DFT results

crystal & symmetry & theory & remark & hole eff. mass (directional harmonic avg.) [m0] \\
\hline
BSeF & R3m & rev-vdW-DF2 & doubtful & 0.332 \\
SrInAlTe$_{4}$ & P4/nbm & TASK & - & 0.651 \\
TiRhAs & F$\bar{4}$3m & mBEEF & - & 0.558 \\
SrHOI & P6$_{3}$mc & r²SCAN & - & 0.890 \\